First-principles data

Task: estimate the r2SCAN+rVV10 result for a CdZn2I6(011) slab (space group No. 43).
Answer: surface energy 0.17 J/m²

Task: estimate the r2SCAN meta-GGA result for NaCl-type indium monoarsenide.
Answer: formation energy -0.15 eV per atom
Measurements on InAs (zincblende, F-43m) find a formation enthalpy of -57.7 kJ/mol (300 K).

Task: estimate the r2SCAN meta-GGA result for RbBa3O2 (space group P21/m).
Answer: density 2.73 g/cm³, energy above competing phases 39 meV/atom, cohesive energy 3.90 eV/atom and states at Fermi level 0.35 per eV per atom

Task: estimate the r2SCAN+U result for Ba3Cu26O16 (space group No. 21).
Answer: density 5.76 g/cm³ and energy above competing phases 32 meV/atom

Q: What does r2SCAN+rVV10 give for a Rb6PdGe4Cl24(001) slab (space group No. 12)?
A: The surface energy is 0.07 J/m².

Q: What does r2SCAN+U give for Ti3Ta2V4WO20 (space group No. 65)?
A: The magnetic moment is 0.00 μB per atom.

Q: What does Boltzmann equation in PET-MAD, on a structure that the potential relaxed and DFT didn't give for K7NaGe6Si2 (space group Pa-3) (temperature: 300)?
A: The share of the lattice thermal conductivity that is tunnelling between modes at 300 K by the Boltzmann equation in a learned potential is 31.57 %, the share of the heat-carrying phonons' scattering that is by four-phonon collisions at 300 K by the Boltzmann equation in a learned potential is 7.6 %, the free path beyond which half of the heat is carried at 300 K by the Boltzmann equation in a learned potential is 18.9 nm, the lattice thermal conductivity along a at 300 K by the Boltzmann equation in a learned potential is 0.48 W/(m K), the lattice thermal conductivity along b at 300 K by the Boltzmann equation in a learned potential is 0.48 W/(m K) and the lattice thermal conductivity along c at 300 K by the Boltzmann equation in a learned potential is 0.48 W/(m K).

Task: estimate the r2SCAN+U result for MnTiO4 (space group Pmc21).
Answer: density 4.29 g/cm³ and energy above competing phases 46 meV/atom

Q: What does HSE06 hybrid DFT give for B2OS2 (space group No. 194)?
A: The calculated least direct gap is 5.06 eV.

Q: What does the Boltzmann equation for a metal (r2SCAN, scaled by Ziman's formula, with PBEsol's spin-orbit correction) give for Pt3Zn2Ga (space group No. 123) (spin-orbit: if heavy)?
A: The phonon-limited resistivity at 77 K by Ziman's formula in r2SCAN, with any correction for spin-orbit coupling is 1.41 μΩ cm.

Q: What does r2SCAN meta-GGA give for Sr2AuSi3 (space group Fddd)?
A: The shear modulus is 52 GPa and the Young's modulus is 126 GPa.

Q: What does HSE06 hybrid DFT give for LiSr3Y3Sn5O18 (space group P21/m)?
A: The calculated band gap is 3.99 eV.